| Crystal | Symmetry | Functional | Result |
|---|---|---|---|
| ordered ZnGa0.5Al0.5 | C2/m, monoclinic | PBEsol | softest optical mode frequency at q = 0 (negative if unstable) 66.09 1/cm |
| Ir7Rh | Fm-3m, cubic | PBEsol | softest optical mode frequency at q = 0 (negative if unstable) 112.9 1/cm; electron-phonon interaction constant lambda 0.400; electron mean free path at 300 K 8.276 nm |